Simulation summary

Sc6Ru5Fe (Immm), neutral Sc-on-Ru antisite (site 2 of 3), 24-atom cell by PBEsol+DMFT => largest long-lived d-shell local moment in the paramagnetic state 0.896 μ_B, largest instantaneous d-shell magnetic moment 1.886 μ_B